Calculated properties

Within HSE06-D3//r²SCAN+rVV10, Zr(NEtMe)4 adsorbed on Si0.5Ge0.5(100), with OH on each dimer's Si and H on its Ge, on alternate sides of the row (coverage 0.41 per nm², reacted: ZrC12H33N4 (with H from the surface, on O)) (remark: not checked against measurements; one random arrangement of the alloy; other products may be lower) is found to have a reactive chemisorption energy, gas-phase reference (negative = exothermic) of -2.43 eV.

A W atom (bonded to 2 O at 2.06 to 2.14 Å, 1 N at 2.13 Å and 6 W at 2.69 to 3.24 Å; bonded to the added N; in the electrode's outer plane) at N on O's site (1.2 Å outside the electrode's outer plane) in a stack of sandwich of non-crystalline Al<sub>2</sub>O<sub>3</sub> between tungsten (110) slabs enriched in oxygen by 6.2 atoms per nm² was studied in PBEsol ΔSCF on r²SCAN geometries (remark: atoms' shifts narrowly missed their lab check; one small model of the interface; the stack has a lower, rebuilt form), where its W 4f7/2 core-electron binding energy (CEBE) from the Fermi level, with one-line calibration to experiment equals 31.63 eV, its W 4f BE shift vs. the mean BE inside the defect-free electrode equals 0.47 eV, its initial-state contribution to the W 4f core-level shift relative to the mean line position inside the electrode without the defect equals 0.54 eV and its final-state contribution to the W 4f core-level shift relative to the mean line inside the electrode without the defect equals -0.07 eV.

hexafluoroacetylacetone (enol) adsorbed on bare bixbyite In2O3(111) (intact molecule, surface coverage 0.56 nm^-2) was studied in r²SCAN+rVV10, where its Bader net charge on the adsorbed molecule or its fragments equals -0.27 e and its vacuum energy level shift on adsorption equals 0.35 eV.

Within r²SCAN, a Zn atom (bonded to 4 O; 3.53 Å from the defect) at an O vacancy holding two H (charge 0; as two H on metals; the missing O was bonded to 4 In; nearest metals In at 2.2 Å, In at 2.3 Å, In at 2.4 Å, In at 2.8 Å and Zn at 3.0 Å) in amorphous In-Ga-Zn oxide (In:Ga:Zn = 2:1:3) (remark: not checked against measurements; a learned potential made the glass; with the core hole its sign may differ) is found to have an initial-state contribution to the Zn 1s binding energy shift from the average over Zn atoms in the defect-free film of -0.44 eV and a ΔE<sub>B</sub>(Zn 1s, initial state) with respect to the same site in the defect-free cell of 0.05 eV.

Within HSE06 on r²SCAN geometries, an O atom (of a hydroxyl; neighbours Zn at 1.94 Å (which has 4 O), In at 2.06 Å (5 O); H at 0.987 Å; 0.99 Å from the defect) at interstitial H (charge +1; as a hydroxyl; nearest metals Zn at 2.5 Å, In at 2.7 Å, Zn at 2.7 Å, In at 2.8 Å and In at 3.5 Å) in amorphous In-Ga-Zn oxide (In:Ga:Zn = 2:1:2) (remark: such values missed their lab check; a learned potential made the glass; includes a lasting rearrangement of the glass) is found to have a C_Q(¹⁷O) of 7.07 MHz and an EFG asymmetry parameter η of 0.61.

Within ωB97M(2) with measured sublimation enthalpies and rev-vdW-DF2's formation energy of the solid, the reaction 5 TiCpCl3(g) + 31/2 Si2H6(g) → Ti5Si3(s) + 5 cyclo[CH(SiH3)CHCHCHCH](g) + 15/2 SiCl2(g) + 8 H2(g) + 31/2 SiH4(g) (remark: the same calculation in ωB97M-V missed its lab check) is found to have a reaction enthalpy at 298 K of 12.10 eV.

subsurface interstitial H under the Ru(10-10) surface (the most weakly bound atom of an adsorbed layer of 10.1 H atoms/nm² (7 per cell), with the others left on the surface, most stable site up to 2.15 Å deep) was studied in rev-vdW-DF2, where its maximal host-lattice displacement u<sub>max</sub> produced jointly by all H atoms in the cell equals 0.13 angstrom and its H-induced host strain energy (supercell total for all H atoms) equals 0.31 eV.

Au on Al's site in AlSb (F-43m) (with the pure elements as reservoirs) was studied in rev-vdW-DF2 with HSE06 band edges (remark: not checked against measurements), where its ΔH<sub>f</sub> (E<sub>F</sub> = E<sub>VBM</sub> + E<sub>g</sub>/2) equals 1.46 eV and its stable charge state q at midgap E<sub>F</sub> equals -1 e.

An O atom (bonded to 1 S at 1.59 Å and 2 Al at 1.83 to 2.13 Å; bonded to the added S; 1.7 Å into the amorphous Al2O3 from the interface) at an O vacancy with added S (charge +6; 0.9 Å into the amorphous Al2O3 from the interface) in a stack of amorphous Al<sub>2</sub>O<sub>3</sub> film on amorphous InGaZn<sub>4</sub>O<sub>7</sub> was studied in HSE06 ΔSCF (remark: atoms' shifts narrowly missed their lab check; one small model of the interface; includes a wider rearrangement of the stack; an unsure alignment; atoms move off their sites; the passivant doesn't stay bonded at the defect), where its ΔE<sub>B</sub>(O 1s) relative to the same atom in the defect-free system equals 3.34 eV.

Within TASK, near-interfacial Cl_i defect in a SiO<sub>2</sub>/Si<sub>3</sub>N<sub>4</sub> stack (distance to interface 2 = 2.5 Å, in a-SiO<sub>2</sub>, CN(N) = 1 at q = +1, CN(Si) = 1 at q = -1) (remark: one site in one model; the same calculation in HSE06 missed its lab check) is found to have an ε(0/-1) − E<sub>VBM</sub>, a-Si<sub>3</sub>N<sub>4</sub> of 0.61 eV.

Within r²SCAN ΔSCF on HSE06 geometries, an Al atom (bonded to 5 O at 1.84 to 1.93 Å; 4.0 Å from the defect's centre; 5.0 Å into the amorphous Al2O3 from the other interface) at interstitial H (charge +1; 4.9 Å into the amorphous Al2O3 from the interface) in a stack of amorphous HfO<sub>2</sub> film on amorphous Al<sub>2</sub>O<sub>3</sub> (remark: atoms' shifts narrowly missed their lab check; one small model of the interface; the frozen core made Al's shifts 12% off in test molecules) is found to have a ΔE<sub>B</sub>(Al 2p) relative to the same atom in the defect-free system of 0.73 eV.

Within G0W0@ωB97X-D3(BJ)//ωB97X-D3(BJ), gaseous SbH2(OMe) (name: dihydrido(methoxo)antimony) is found to have a BE of occupied level 1 (levels counted from the highest, degeneracies grouped) of 10.0 eV.

Within r²SCAN, an O atom (bonded to 2 In and 1 Ga; to 2 In and 2 Ga without the defect; 3.82 Å from the defect) at an O vacancy (charge +2; the missing O was bonded to 1 In, 2 Ga and 1 Zn; nearest metals Ga at 2.1 Å, Ga at 2.3 Å, In at 2.7 Å, Ga at 3.0 Å and Zn at 3.0 Å) in In-Ga-Zn oxide (amorphous, 2:1:1 metal atomic ratio) (remark: such values missed their lab check; a learned potential made the glass; includes a lasting rearrangement of the glass) is found to have a C_Q(¹⁷O) of 2.90 MHz and an EFG asymmetry parameter η of 0.83.

Within transition-state theory on rev-vdW-DF2//r²SCAN+rVV10, the ligand transfer F* + GaCl3 → Cl* + GaFCl2, which hands Cl to a top Al atom (originally bonded to 2 O and 2 F) on amorphous Al2O3 with 7.2 F per nm² (1.11 nm² cell) (remark: r2SCAN+rVV10 missed its lab check on barriers; a higher saddle may lie on the way; a lower path may exist; one patch of a glass that a learned potential made; the products lie above the transition state; the surface is metastable, as it has a lower form) is found to have a log10 of the reaction rate per free site (s⁻¹) from the gas at 1 Torr and 250 °C of 1.7, a log10 of the reaction rate per free site (s⁻¹) from the gas at 1 Torr and 350 °C of 1.5, a log10 of the first-order rate constant in s⁻¹ for reaction of the adsorbed reactant at 150 °C of 0.8, a log10 of the first-order rate constant in s⁻¹ for reaction of the adsorbed reactant at 250 °C of 3.0 and a log10 of the first-order rate constant in s⁻¹ for reaction of the adsorbed reactant at 350 °C of 4.6.

An O atom (bonded to 3 In at 2.10 to 2.19 Å) in amorphous In-Ga mixed oxide with a molar In-to-Ga ratio of 2:1 (pristine, quenched model 4) was studied in r²SCAN (remark: such values missed their lab check; a learned potential made the glass), where its C_Q(¹⁷O) equals 4.61 MHz and its EFG asymmetry parameter η equals 0.55.

Within PBEsol on HSE06 geometries, the (O<sub>P</sub> + Zn<sub>Ga</sub>) complex in zinc-blende GaP (F-43m) (charge -1, spin 1/2, about Cs symmetry, nucleus: P with 4 Ga at 2.35 to 2.38 Å, 2.38 Å from the atom with the most spin, mean of 2 alike) (remark: this charge is never the stable one; the isotropic part lacks core polarization; in a test radical the isotropic part was over 25% off the all-electron value) is found to have an isotropic ³¹P hyperfine coupling constant of 88.5 MHz and an axial hyperfine parameter b of phosphorus-31 (with A∥ = a + 2b) of 12.5 MHz.